DFT results

1. Ca5Ge2MgO2 (Imm2): TPSS (remark: doubtful: it includes the strain energy of another functional's geometry) energy relative to the composition-weighted average of Ca3GeO and Mg3GeO in their Imma forms 12.31 meV per atom
2. AlB4N5 (I-4m2), -2.25% (001) biaxial strain: r²SCAN volume 6 Å³ per atom
3. F2FeO2Sr2 (I4/mmm): r²SCAN+rVV10 calculated VBM–CBM gap 0.0 eV
4. CuNb2 (Fmmm): HSE calculated VBM–CBM gap 0.0 eV